With HISS, we obtain for C6H4N2O4 [P2_1/c] (at 4.5 GPa) a calculated band-gap energy of 3.3 eV.

With PBEsol, we obtain for HfSn3O8 [P2] a calculated band-gap energy of 2.2 eV.

Calculations on cesium hexafluorosilicate [Fm-3m] (+2% (111) biaxial strain) with HSE06 yield a calculated band-gap energy of 9.0 eV.

Calculations on Zn6STe5 [P3m1] with evGW0@r²SCAN yield a calculated band-gap energy of 1.7 eV.

With PBEsol, we obtain for AlMn [P4/mmm] (+2.4% biaxial strain in the (001) plane, other dimensions held) (remark: not the ground state) a calculated band-gap energy of 0.0 eV.

With HSE06, we obtain for SrYMg4Pt2 [Amm2] (uniaxial [100] strain of +2%, laterally clamped) a calculated band-gap energy of 0.0 eV.

With HISS, we obtain for CH4N2O [P2_12_12] (at 1 GPa) a calculated band-gap energy of 7.9 eV.

Calculations on rock-salt germanium carbide [Fm-3m] with MS2 yield a calculated band-gap energy of 0.0 eV.

With LAK, we obtain for Li2CaAg2As2 [R-3m] (-0.75% uniaxial strain along [0001]) a calculated band-gap energy of 0.0 eV.

With LMBJ, we obtain for hafnium tungstate [P-3m1] (+1% (0001) biaxial strain) a calculated band-gap energy of 5.0 eV.

Calculations on SrCaRu2O6 [C2/m] with HSE06 yield a calculated band-gap energy of 0.0 eV.

With HSE06+D3(BJ), we obtain for C8H6I4 [P-1] (at 6 GPa) a calculated band-gap energy of 2.6 eV.

Calculations on ZrPd6Ga [Amm2] with PBEsol (remark: doubtful: it relaxed to a cell whose proportions differ from the given one's by over 8%) yield a calculated band-gap energy of 0.0 eV.

Calculations on Ba3Nb2TiO9 [P-3m1] with GAM yield a calculated band-gap energy of 0.0 eV.

With B3PW91, we obtain for ZnTa2O6 [P42/mnm] (+1.5% biaxial strain in the (100) plane) a calculated band-gap energy of 4.6 eV. Experiment gives unstrained ZnTa2O6 (Pbcn) a band gap of 4.36 eV.

With HSE06, we obtain for Pb8Te3SeH8 [C2/m] a calculated band-gap energy of 0.0 eV.

Calculations on Li5PTe [P4/mmm] with r²SCAN yield a calculated band-gap energy of 1.5 eV.

Calculations on In2Ga2PAs3 [Cmm2] with HSE03 yield a calculated band-gap energy of 0.7 eV.

Calculations on CaS2O5 [C2/c] with HSE06 yield a calculated band-gap energy of 5.3 eV.

With LDA+U, we obtain for YCuF6 [R-3] a calculated band-gap energy of 2.0 eV.

Calculations on Mn6S4SeTe [Cm] (using the Cd6S4SeTe cell parameters) with HSE06 yield a calculated band-gap energy of 1.2 eV.

With rSCAN, we obtain for CoSi2 [Pnnm] a calculated band-gap energy of 0.0 eV.

With HSE06, we obtain for LaInCdTeSe2 [Pm] a calculated band-gap energy of 1.8 eV.

Calculations on Ta2MoO6 [P-31m] with HSE06 yield a calculated band-gap energy of 0.0 eV.

Calculations on TaMnPd6 [P4/mmm] with r²SCAN yield a calculated band-gap energy of 0.0 eV.

Calculations on HfSe3 [P21/m] (-1% uniaxial strain along [100]) with r²SCAN+D3(BJ) yield a calculated band-gap energy of 0.5 eV. In experiments on unstrained HfSe3 (ZrSe3 type, P21/m), the optical gap is 1.02 eV (diffuse reflectance spectroscopy).

Calculations on Sn2Sc2Te5 [P-3m1] with HSE06 yield a calculated band-gap energy of 0.4 eV.

With HSE06+D3(BJ), we obtain for Hf5S6Te4 [P3m1] ((0001) biaxial strain, ε_∥ = +2.25%, ε_⊥ = 0) a calculated band-gap energy of 0.5 eV.

With PBEsol+DMFT, we obtain for B19 TiAu [Pmma] (at 10 GPa) a calculated band-gap energy of 0.0 eV.

Calculations on hexagonal WC [P-6m2] (+2.4% uniaxial strain along [1-100]) with HSEsol yield a calculated band-gap energy of 0.0 eV. When unstrained WC (P-6m2) is measured, the band gap is 0 eV (a metal, no gap).

Calculations on LiCuZnHfS4 [P222] (uniaxially strained by +1% along [010]) with TPSS yield a calculated band-gap energy of 1.4 eV.

With WC, we obtain for holmium monoselenide [I4/mmm] a calculated band-gap energy of 0.0 eV.